Computed values

- AcBeSi [P6_3/mmc, #194]: r2SCAN V/N 22.4 Å3/atom
- hexagonal La2O3: an optimally tuned hybrid with spin-orbit coupling calculated energy gap 5.78 eV [experiment: band gap = 6.0 eV (indirect, approximate)]
- Cd2Si3Se7S [P1, #1]: HSE06 calculated minimum direct band gap 2.91 eV
- HoYRu2B4 [Pmn2_1, #31]: r2SCAN ρ 8.39 g/cm³, signed distance to the hull of all other phases (positive above) 2 meV per atom, DOS at EF 0.62 per eV per atom
- ZnBe15O16 [P-4m2, #115]: HSE06 calculated energy gap 5.53 eV
- Ag2AuGe2Si3P6 [Cm], (110) surface: r2SCAN surface energy per unit area 0.67 J/m²
- chalcopyrite NaPN2 [I-42d]: r2SCAN calculated minimum direct band gap 5.45 eV
- BaLaZrTiN4 [P4mm, #99]: r²SCAN+rVV10, for the best-conducting or the mean polarisation (remark: above a zero of ε1 at 0.75 eV that is too damped to count) lowest plasmon energy (best-conducting or mean polarization) 1.57 eV
- MgGaAlO4 [P4_122, #91]: Boltzmann equation in the hybrid HSE06 proportion of lattice thermal conductivity due to interband phonon tunnelling at 600 K (Boltzmann transport, HSE06) 8.49 %, κL anisotropy (max/min) at 600 K from the HSE06 phonon BTE 1.03, phonon thermal conductivity κph in the direction where it is lowest, from the Boltzmann equation with HSE06 at 600 K 15.99 W/mK, HSE06-BTE average phonon linewidth normalized by frequency at 600 K 1.69 %, Tr(κph)/3 at 600 K at the HSE06 level 16.17 W/mK
- Cu3WO6 [Pa-3, #205], temperature: 300: Boltzmann equation in r²SCAN+U (remark: without scattering by spins) average lattice thermal conductivity at 300 K (r2SCAN+U) 1.84 W/mK, lowest directional κL at 300 K (r2SCAN+U, phonon BTE) 1.84 W/mK, ratio of maximum to minimum directional lattice thermal conductivity at 300 K from the Boltzmann transport equation with r2SCAN+U 1.00
- Sr3MoO6 [P2_1/c, #14], temperature: 300: r2SCAN c-axis phonon thermal conductivity κph at T = 300 K (Boltzmann transport equation, r²SCAN meta-GGA) 1.33 W/mK
- MgTaC2 [R-3m, #166]: G₀W₀@r²SCAN hot-electron lifetime at 2 eV (G0W0) 11.5 fs, inelastic mean free path of electrons at 2 eV from one-shot GW 6.6 nm, inelastic mean free path of electrons at 5 eV from one-shot GW 1.4 nm, inelastic lifetime τ of 2 eV holes in the G0W0 approximation 2.8 fs, G0W0 hole inelastic mean free path at 2 eV 1.2 nm
- Al2Si3C2 [Imma]: r2SCAN calculated energy gap 0.00 eV
- Li2In3Sn3 [I-4m2, #119], start: r²SCAN: G₀W₀@r²SCAN hot-electron lifetime at 2 eV (G0W0) 20.1 fs, inelastic mean free path of electrons at 2 eV from one-shot GW 11.2 nm, inelastic lifetime τ of 2 eV holes in the G0W0 approximation 3.9 fs, G0W0 hole inelastic mean free path at 2 eV 2.2 nm, inelastic mean free path of electrons at 5 eV from one-shot GW 2.4 nm
- BaPdP2O7 [Pnma, #62]: r²SCAN+rVV10 ρ 4.49 g/cm³, signed distance to the hull of all other phases (positive above) -15 meV per atom, atomisation energy per atom 5.47 eV atom⁻¹
- CrZrV2O6 [R3, #146], temperature: 300: r2SCAN 4ph scattering rate Γ_4ph normalised by the total rate for heat-carrying modes at 300 K (BTE with r2SCAN force constants) 2.4 %, MFP below which phonons contribute 50% of κ_lat at 300 K (r²SCAN, BTE) 97.0 nm